DFT results

Compound	Space group	System	Functional	Result
BeCl2	P-3m1	sheet, 3 layers	r2SCAN+D4	cleaving energy 0.18 J/m2
HgZn₄As₃	P4/mmm	neutral As_{Hg} center, 32-atom cell, from the pure elements	PET-MAD-S 1.6 (machine-learned potential)	E_f 1.69 eV
clinopyroxene MgGeO₃	-	Li_{Mg} center (site 1 of 2), 25% Li	revPBE+D3	net magnetic moment of the simulation cell (spin only) 1 μ_B; largest local magnetic moment (spin contribution) 0.256 μ_B
LaRu₂Al₂B	P4/mmm	Cu_{Ru} center, 1 in 8	SevenNet-l3i5 (machine-learned potential)	substitution energy E_sub 1.19 eV
(001)-oriented Ru₂Ir surface	C2/m	12.5 Å film	GGA-PBE	surface formation energy 3.13 J/m2
Cd₃Zn₃S₄Se₂	P3m1	neutral S_{Se} center (next to 1 Cd and 3 Zn), 36-atom cell	DFT-LDA	calculated widest DOS gap near the Fermi level E_F 0.569 eV; calculated energy of the lowest unoccupied state relative to the highest occupied state 0.569 eV
ReMo₂O₉	P3̄m1	-	MACE-MPA-0 (machine-learned potential)	G_H 103.2 GPa; VRH Young's modulus 262.9 GPa; elastic constant C11 327.6 GPa; elastic constant C12 100.9 GPa; elastic constant C13 154.0 GPa; elastic constant C33 266.5 GPa
ordered InSe₀.₅S₀.₅	C2/m	-	PBE+D3(BJ)	cell volume per atom 24.3 Å^3/atom